First-principles data

- CoCuF6Rh (Pc, No. 7): r²SCAN+U mean Bader basin volume V_Bader of Cu 10.0 Å³, mean Bader basin volume V_Bader of Co 9.4 Å³, mean Bader basin volume V_Bader of Rh 13.7 Å³, mean Bader basin volume V_Bader of F 12.5 Å³
- Cu4S16Sn7 (R3m, No. 160): r2SCAN meta-GGA mean Bader basin volume V_Bader of Cu 14.3 Å³, mean Bader basin volume V_Bader of Sn 14.7 Å³, mean Bader basin volume V_Bader of S 25.7 Å³
- Cu5RhY6 (Cmmm, No. 65): r2SCAN meta-GGA mean Bader basin volume V_Bader of Y 16.3 Å³, mean Bader basin volume V_Bader of Rh 29.0 Å³, mean Bader basin volume V_Bader of Cu 24.1 Å³
- Ac2CuKO5 (P4/mbm, No. 127): r2SCAN meta-GGA mean Bader basin volume V_Bader of K 19.2 Å³, mean Bader basin volume V_Bader of Cu 12.1 Å³, mean Bader basin volume V_Bader of Ac 20.7 Å³, mean Bader basin volume V_Bader of O 14.6 Å³
- B2InY2 (Cmmm, No. 65): r2SCAN meta-GGA mean Bader basin volume V_Bader of Y 16.1 Å³, mean Bader basin volume V_Bader of In 33.2 Å³, mean Bader basin volume V_Bader of B 13.2 Å³
- CdF8Na2Rh (Cmmm, No. 65): r2SCAN meta-GGA mean Bader basin volume V_Bader of Na 8.1 Å³, mean Bader basin volume V_Bader of Cd 16.1 Å³, mean Bader basin volume V_Bader of Rh 10.5 Å³, mean Bader basin volume V_Bader of F 15.9 Å³
- Cd2Cu2P4Sr3 (P-3m1, No. 164): r2SCAN meta-GGA mean Bader basin volume V_Bader of Sr 18.5 Å³, mean Bader basin volume V_Bader of Cu 17.5 Å³, mean Bader basin volume V_Bader of Cd 20.0 Å³, mean Bader basin volume V_Bader of P 28.2 Å³
- CuLi2O4Pt (P2/m, No. 10): r²SCAN+U mean Bader basin volume V_Bader of Li 3.1 Å³, mean Bader basin volume V_Bader of Cu 9.7 Å³, mean Bader basin volume V_Bader of Pt 12.1 Å³, mean Bader basin volume V_Bader of O 12.2 Å³
- Al4Cu3Pd (P4/mmm, No. 123): r2SCAN meta-GGA mean Bader basin volume V_Bader of Pd 21.9 Å³, mean Bader basin volume V_Bader of Cu 17.8 Å³, mean Bader basin volume V_Bader of Al 7.6 Å³
- EuO7RaTa2 (Immm, No. 71): r2SCAN meta-GGA mean Bader basin volume V_Bader of Ra 28.6 Å³, mean Bader basin volume V_Bader of Eu 16.2 Å³, mean Bader basin volume V_Bader of Ta 9.2 Å³, mean Bader basin volume V_Bader of O 14.1 Å³
- La6N2SSe3 (C2/m, No. 12): r2SCAN meta-GGA mean Bader basin volume V_Bader of La 22.4 Å³, mean Bader basin volume V_Bader of N 18.3 Å³, mean Bader basin volume V_Bader of Se 31.8 Å³, mean Bader basin volume V_Bader of S 26.6 Å³
- BaF8K2Pu (I-4m2, No. 119): r²SCAN+U mean Bader basin volume V_Bader of K 18.7 Å³, mean Bader basin volume V_Bader of Ba 24.2 Å³, mean Bader basin volume V_Bader of Pu 15.5 Å³, mean Bader basin volume V_Bader of F 15.6 Å³
- BCoInRh2 (P4/mmm, No. 123): r2SCAN meta-GGA mean Bader basin volume V_Bader of Co 11.6 Å³, mean Bader basin volume V_Bader of Rh 16.4 Å³, mean Bader basin volume V_Bader of In 15.4 Å³, mean Bader basin volume V_Bader of B 6.6 Å³
- Ag4SbTe (P4/mmm, No. 123): r2SCAN meta-GGA mean Bader basin volume V_Bader of Ag 21.6 Å³, mean Bader basin volume V_Bader of Sb 26.0 Å³, mean Bader basin volume V_Bader of Te 30.7 Å³
- Au2CaMgSb2 (Pm, No. 6): r2SCAN meta-GGA mean Bader basin volume V_Bader of Ca 13.7 Å³, mean Bader basin volume V_Bader of Mg 6.7 Å³, mean Bader basin volume V_Bader of Au 29.7 Å³, mean Bader basin volume V_Bader of Sb 32.9 Å³
- BaO (P63/m, No. 176): r²SCAN+rVV10 mean Bader basin volume V_Bader of Ba 31.2 Å³, mean Bader basin volume V_Bader of O 22.6 Å³